Simulation summary

Task: estimate the B3LYP-D4/C-PCM with no outer waters result for the [TiO(C2H5NO2)(H2O)4]²⁺ complex in water (distorted octahedral, singlet, ligand bound by 1 carboxyl O, protonated at amine N; ligand, in any protonation state: glycinate).
Answer: bond length from Ti to the ligand's carboxyl O 1.930 Å, bond length from Ti to oxo 1.621 Å, shortest bond length from Ti to water 2.089 Å and longest bond length from Ti to water 2.414 Å

Q: What does DFT-LDA give for single-layer In2S3 with an α-In2Se3-type structure (at -2% biaxial strain, in a form that is polar, but stacked as AbBaC, on the polar form's lattice) (remark: not checked against measurements)?
A: The energy relative to the polar form is 10.62 meV per 5-atom cell.

Task: estimate the optB88-vdW//rev-vdW-DF2 result for the dissociation of CCCC* into CCC* and C* on Si-terminated RhSi(011) (MnP structure, lattice parameters b < a < c) (remark: not checked against measurements).
Answer: reaction energy (each species adsorbed separately) 1.36 eV

Q: What does r2SCAN+rVV10 give for (La, H) co-doped rutile TiO2 (1 Ti-site La and 1 interstitial H in 16 f.u.) (lowest-energy config. found, stress σ = 0, s.g. P1) (remark: not checked against measurements; the rutile cell is partly reconstructed; the rutile cell can't hold a distortion that may lower it)?
A: The effective coordination number of La is 6.1, the largest displacement of La from its ideal site is 0.36 Å, the largest displacement of O from its ideal site is 0.53 Å, the mean bond length of H is 0.983 Å, the shortest bond of H is 0.983 Å and the effective coordination number of H is 1.

Task: estimate the HSE06-D3(BJ)//r2SCAN+rVV10 result for the reaction OH* + toluidine → C7H8N* + H2O (toluidine = p-toluidine) on non-crystalline SiO2 with 4.1 surface OH groups per square nanometer (surface cell area 1.45 nm²) (remark: r2SCAN+rVV10 missed its lab check on barriers; one patch of a glass that a learned potential made; the slab has a lower form).
Answer: activation barrier (from the adsorbed state) 1.77 eV and transition-state energy (relative to the separated reactants) 0.49 eV

Q: What does ωB97X-D3(BJ) give for gaseous Nb(CH3)Cl4?
A: The dipole moment is 1.37 D.

Q: What does r2SCAN ΔSCF give for Ge on Si's site next to Te on Si's site in diamond cubic Si [Fd-3m] (charge +2, atom: Te with 3 Si at 2.61 to 2.62 Å and 1 Ge at 2.69 Å, part of the defect) (remark: such values missed their lab check, which had only other elements; one k-point can split like atoms by about 0.3 eV)?
A: The core-level Te 3d binding-energy shift (relative to Te on Si's site at charge +2) is -0.09 eV, the initial-state part of the Te 3d shift (relative to Te on Si's site at charge +2) is -0.08 eV and the final-state (screening) part of the Te 3d shift (relative to Te on Si's site at charge +2) is -0.01 eV.

Q: What does ωB97M-V//ωB97X-D3(BJ) give for the loss of Cl⁻ from the loosely bound AgCl(N2)⁻ complex to give Ag(N2) in the gas phase (remark: not checked against measurements; a ligand is only loosely held, with no true bond)?
A: The dissociation energy at 0 K is 1.21 eV.

Q: What does HSE06-D3(BJ)//r2SCAN+rVV10 give for an inhibitor layer of butylphosphonic acid (bound by BuPO3H2 → PC4H10O3* + H*) on AlN(0001), with NH2 on three in four of the top Al atoms and NH3 on the rest (1.00 nm² cell) (remark: r2SCAN+rVV10 missed its lab check on layers' densities and losses; the polar slab has an unscreened field; this layer may not form)?
A: The reaction energy per added molecule (from 0 to 1 per nm²) is -1.65 eV, the reaction energy per added molecule (from 1 to 2 per nm²) is -1.88 eV, the reaction energy per added molecule (from 2 to 3 per nm²) is -1.55 eV, the reaction energy per added molecule (from 3 to 4 per nm²) is -1.62 eV and the reaction energy per added molecule (from 4 to 5 per nm²) is -0.61 eV.

Q: What does r²SCAN give for a Ga atom (bonded to 5 O; to 4 O without the defect; 2.48 Å from the defect) at interstitial H (charge -1; as a hydroxyl; nearest metals Ga at 2.0 Å, Ga at 2.5 Å, Ga at 2.5 Å, Ga at 3.1 Å and Ga at 3.7 Å) in amorphous Ga2O3 (a-Ga2O3) (remark: such values missed their lab check; a learned potential made the glass; metals trap two of the electrons, and in HSE06 such forms are almost never as stable as charge +1)?
A: The quadrupole coupling C_Q of ⁷¹Ga is 20.5 MHz and the field-gradient asymmetry η is 0.54.

Task: estimate the r2SCAN+rVV10 result for polar orthorhombic (Pca21) ZrO2 with Si on 6.25% of the cation sites, with the dopants filling adjacent cation planes in turn, normal to the polar phase's c axis (stress-free, Zr30Si2O64 cell, uniform polarization reversal through the tetragonal structure).
Answer: volume per cation site (at the transition state) 33.88 Å³ and theoretical band gap (at the transition state) 4.37 eV

Q: What does scalar-relativistic PBE0 give for an isolated pair of neutral Co and In atoms (lowest electronic state found, head-on collision, by centre-of-mass energy) (remark: not checked against measurements)?
A: The distance of closest approach (at 1000 eV) is 0.613 Å and the distance of closest approach (at 3000 eV) is 0.4406 Å.

Task: estimate the r²SCAN result for an O atom (bonded to 2 Ga and 1 Zn; 2.70 Å from the defect) at interstitial H (charge -1; as H on metal; nearest metals Ga at 1.6 Å, Ga at 2.0 Å, Ga at 2.8 Å, Zn at 3.3 Å and In at 3.4 Å) in amorphous InGaZnO4 with a low mass density of 4.75 g cm⁻³ (remark: such values missed their lab check; a learned potential made the glass; usually not the lowest form at this charge).
Answer: quadrupole coupling C_Q of ¹⁷O 4.46 MHz and field-gradient asymmetry η 0.51

Task: estimate the r²SCAN result for the Si-terminated fluorite CoSi2(111) / C11b WSi2(110) junction (layers bottom-up, 4:3 surface cells, max. strain 2.3%, close-packed directions parallel) (remark: an idealized interface).
Answer: net Bader charge per area of the lower CoSi2 -0.7 e/nm² and net Bader charge per area of the upper WSi2 0.7 e/nm²

Task: estimate the LAK on r2SCAN geometries result for an O atom (bonded to 4 In; 3.26 Å from the defect) at interstitial H (charge -1; as a hydroxyl; nearest metals Zn at 2.4 Å, Zn at 2.5 Å, In at 2.7 Å, In at 2.7 Å and In at 3.5 Å) in amorphous indium zinc oxide with an atomic In:Zn ratio of 5:1 (remark: such values missed their lab check; a learned potential made the glass; it may ionize in a larger cell; metals trap two of the electrons, and in HSE06 such forms are almost never as stable as charge +1; includes a lasting rearrangement of the glass).
Answer: quadrupole coupling C_Q of ¹⁷O -2.71 MHz

Q: What does r²SCAN give for an O atom (bonded to 4 In at 2.14 to 2.21 Å) in amorphous In-Ga-Zn oxide (In:Ga:Zn = 4:1:1) (defect-free, quenched sample 2) (remark: such values missed their lab check; a learned potential made the glass)?
A: The quadrupole coupling C_Q of ¹⁷O is 0.93 MHz and the field-gradient asymmetry η is 0.43.

Task: estimate the PBE0-D3(BJ)/SMD//B3LYP-D4 result for the Si–Si cleavage step in silicon wet etching by aqueous HF2⁻ with NH4⁺ (cluster model Si(SiH3)(OH)2-SiH3) (microsolvated by 3 additional H2O, c(preassociated etchant) = 1 mol/L, associative path) (remark: this method missed its lab check).
Answer: Gibbs energy barrier at 25 °C (largest rise from the reactants or any minimum reached first) 59.2 kJ/mol and log10 of the Eyring rate per bond in s⁻¹ (25 °C, 1 mol/L of preassociated etchant) 2.4

Task: estimate the binary-encounter-Bethe (BEB) theory on Hartree-Fock orbitals with an ωB97M-V threshold result for gaseous Ge(NHMe)4 (name: tetrakis(methylamino)germane) (remark: not checked against measurements).
Answer: peak total electron-impact ionization cross section 24.0 Å² and electron energy at the peak of the ionization cross section 76 eV

Task: estimate the PW6B95-D3(BJ)//ωB97X-D3(BJ) result for the reactant complex of the gas-phase protolysis WH2Cp2 + HCOOH → WH2(HCOO)Cp + CpH (spin singlet) (remark: not checked against measurements).
Answer: enthalpy at 298 K relative to the separated reactants -38.7 kJ/mol

Task: estimate the ωB97X-D3(BJ) result for the vapor-phase conversion of TiI4 and TiCl4 into TiClI3 and TiCl3I by exchange of ligands.
Answer: Ti-Cl distance (new bond in the first product) 2.15 Å, Ti-Cl Mayer bond order (new bond in the first product) 1.23, Hirshfeld charge on the Ti in the first product 0.23 e, Ti-I distance (new bond in the second product) 2.50 Å, Ti-I Mayer bond order (new bond in the second product) 1.30 and Hirshfeld charge on the Ti in the second product 0.36 e

Task: estimate the ωB97X-D3(BJ) result for the gas-phase oxidative addition Rh(C2H4)(acac) + HCl → RhH(C2H4)(acac)Cl (acac: acetylacetonate) (remark: a species has a lower, rearranged form).
Answer: Hirshfeld charge on the Rh in the product 0.44 e

Q: What does PBE0-D3(BJ)//ωB97X-D3(BJ) give for dissociative ionization of gaseous Ir(SiH3)(CO)4 by electron impact to give Ir(SiH3)(CO)3 + CO⁺ + 2 e⁻ (remark: not checked against measurements)?
A: The thermochemical threshold energy at 0 K is 15.29 eV.

Q: What does HSE06 on r2SCAN+rVV10 geometries give for an unsupported (111) nanosheet comprising 3 cationic layers of orthorhombic Pca21-HfO2 (polar axis ∥ c, adsorbate-free) (remark: not checked against measurements; the k-mesh can miss a band edge)?
A: The ionisation energy (polarization's positive face) is 6.69 eV, the ionisation energy (polarization's negative face) is 7.95 eV, the electron affinity (polarization's positive face) is 1.87 eV, the electron affinity (polarization's negative face) is 3.13 eV and the theoretical band gap (counting any surface states) is 4.82 eV.

Q: What does DFT-LDA give for a parallel bilayer of WS2 sliding from AbA BcB to AbA CaC stacking (under a vertical pressure of 4 GPa, sites lettered from the bottom, anions in capitals) (remark: not checked against measurements)?
A: The lattice constant (fixed at the lone layer's) is 3.131 Å, the change in the electrostatic potential step (vacuum above minus below) is 275.8 mV, the switchable 2D polarization (half the magnitude of the change in the vertical dipole per area) is 1.221 pC/m, the sliding barrier is 44.00 meV per unit cell, the sliding barrier per area is 5.183 meV/Å² and the peak interlayer shear stress is 1446 MPa.